compound, system, method, remark, workfunction [eV]
Nb2Se3S, "isolated sheet, isotropic in-plane strain of +2.25%", PBEsol, -, 5.77
HfSnS2Se2, "sheet, +3% uniaxial strain in its plane, at right angles to a shortest lattice vector, other dimensions held", PBE+SOC, doubtful, 5.80
ReMoTe4, isolated sheet, PBEsol, -, 4.48
SnTiSe4, "isolated sheet, isotropic in-plane strain of +4%", rSCAN, -, 6.26